Simulation summary

Li3AgF4 (space group Im-3m)
functional: DFT (PBE)
remark: doubtful: the cell and its end members may not have kept one structure
mixing energy relative to AgF and LiF in the Pm-3m structure: 132.9 meV atom⁻¹